- substitutional Mg on the Cu site at the coincidence-site-lattice interface between Al-terminated θ-CuAl₂(001) and bilayer graphene, one solute atom per 1.08 nm², matched at 3:20 surface cells, rotated by 15°, graphene strained by 3.5% and -0.4%: r²SCAN+rVV10 (remark: not checked against measurements; an idealized interface, with no sites tried inside the graphene; a lower, rearranged form isn't counted; may depend strongly on the coverage; a lower, rearranged form on a fracture surface isn't counted) free-surface segregation energy from a substitutional site in bulk CuAl2 (negative if bound) (solute on the CuAl2 fracture surface) -0.41 eV